## AlNbO4 in #12
DFT (r2SCAN) results
electron polaron effective mass: 5.1 m_e

## CrZn2Al8 in #12
DFT (r2SCAN) results
magnetic Curie temperature: 400 K
mean-field critical temperature: 534 K
Curie-Weiss temperature θCW: 534 K
magnon bandwidth W: 196 meV

## V4Ga3Al2 in #12
DFT (r2SCAN) results
distance to the convex hull: 77 meV atom⁻¹

## AlTaO4 in #12, vacancy on the Ta sublattice
r2SCAN with HSE06 band edges results
(3+/2+) level relative to the valence band maximum: 0.51 eV
(3+/2+) level's depth below the conduction band minimum: 5.24 eV

## TbPtSb in F-43m, N on Sb's site
hybrid DFT (HSE06) results
remark: further charges may be stable; 4f levels left out
(0/-) level relative to the valence band maximum: 0.19 eV
(0/-) level's depth below the conduction band minimum: 0.62 eV

## Sc4CoRh2Au in #166
r2SCAN + SOC results
orbital moment μL of Rh for spins parallel to the c axis: 0.016 μB
orbital magnetic moment of rhodium with spins along the a axis: 0.016 μB

## NaBa3TaO6 in #167, K replacing Ba, in the growth that favours it most
r2SCAN with HSE06 band edges results
defect formation energy ΔHD,q (q = 0, EF = EV): 0.98 eV

## La4OsRhCl2 in #10, 189Os Mössbauer spectrum
r2SCAN+rVV10 results
Os quadrupole coupling constant: -14.44 mm/s
main component Vzz of the EFG tensor at Os: -20.3 ×10²¹ V/m²
Os quadrupolar asymmetry parameter ηQ: 0.23